Computed values

At the PBE+D3(BJ) level, monoclinic SnSSe (space group C2/m) (-1.5% uniaxial strain along [010]) shows a volume of 23.9 Å³ per atom. At the PBE+U level, DyEu2In3Pb2 (space group Cmcm) shows a volume of 29.8 Å³ per atom.